Calculated properties

We ran rev-vdW-DF2 on the dissociation of adsorbed CH3C(CH2)N into adsorbed CH3C(CH)N and H on W(110) (remark: not checked against measurements) and found that its energy change of the surface reaction, each species adsorbed on its own is -0.54 eV.